First-principles data

Formula & Space group & Method & Energy of formation [eV/atom] \\
\hline
trigonal Cd2HgS2Te & P3m1, #156 & PET-MAD-S 1.6 (machine-learned potential) & -0.51 \\